Calculated properties

Calculations on the etch step (*Ge)2(*GeH)Ge(CH3) + HF(g) → (*Ge)2GeF(CH3) + *GeH2 (HF breaking the Ge-Ge dimer bond) on H/Ge(100)-(2×1) with H-Ge-Ge-H dimers (computational cell spanning 1.28 nm² in the surface plane) with r2SCAN+rVV10 yield a new Ge-F bond length in the product of 1.78 angstrom and a new Ge-H bond length in the product of 1.52 angstrom.